| Formula | Space group | Functional | Result |
|---|---|---|---|
| Ba3Bi2MnO9 | P-3m1 | r2SCAN+U | mean net atomic charge of Ba from Bader analysis 1.59 e; mean net atomic charge of Bi from Bader analysis 2.33 e; mean net atomic charge of Mn from Bader analysis 1.89 e; mean net atomic charge of O from Bader analysis -1.26 e |
| Ba₅Ag₂AuO | Cmc2₁, No. 36 | r2SCAN | DOS at E_F with SOC 0.63 per eV per atom |
| Pr2W2O9 | P21/c | r2SCAN | average Bader volume of Pr 16.6 Å^3; average Bader volume of W 8.9 Å^3; average Bader volume of O 13.2 Å^3 |
| La6RuRhIr2 | R3 | r2SCAN | V_zz(Ru) -6.02 ×10²¹ V/m²; η_Q(Ru) 0.00; absolute value of the nuclear quadrupole coupling constant of ruthenium 67.0 MHz; highest ν_NQR(Ru) 20.1 MHz; V_zz(Rh) -6.28 ×10²¹ V/m²; η_Q(Rh) 0.00 |